Computed values

Crystal & System & Method & Wiberg bond order from Ni to the ligand's sulfuryl O & Lowest Wiberg bond order from Ni to water & Highest Wiberg bond order from Ni to water \\
\hline
aqueous [Ni(HSO4)(H2O)5]⁺ & octahedral, triplet, ligand bound by 1 sulfuryl O, protonated at sulfuryl O; ligand, in any protonation state: sulfate & ωB97M-V/SMD//B3LYP-D4 with no outer waters & 0.17 & 0.15 & 0.18 \\